We ran HSE06+D3(BJ) on triclinic C10H12Cl2AgN4O2 (P-1, #2) (under 3 GPa pressure) and found that its calculated band gap is 0.00 eV.
We ran HSE06 on Ti<sub>6</sub>CuTe<sub>2</sub> (P-62m) (cell parameters taken from Zr<sub>6</sub>CuTe<sub>2</sub>) and found that its calculated band gap is 0.00 eV.
We ran SCAN+rVV10 on Cd3Be2STe4 (Cm) (+3% shear strain between [010] and [100]) and found that its calculated band gap is 1.43 eV.
We ran HSE06 on ordered HfZrCSe<sub>0.5</sub>S<sub>0.5</sub> (P3m1) (P3m1-type order, 37% pairs of dissimilar atoms) and found that its calculated band gap is 0.00 eV.
When Rh3Cu2 (R-3m) is calculated with r2SCAN, the calculated band gap is 0.00 eV.
When AlB4N5 (I-4) (+3% uniaxial strain along [001]) is calculated with HSE06, the calculated band gap is 5.06 eV.
We ran vdW-DF2 on ordered Zn<sub>0.2</sub>Hg<sub>0.8</sub>Se<sub>0.2</sub>Te<sub>0.8</sub> (Imm2) and found that its calculated band gap is 0.00 eV.
When rock-salt TiC (Fm-3m) (+1% uniaxial strain along [110]) is calculated with HSE06, the calculated band gap is 0.00 eV.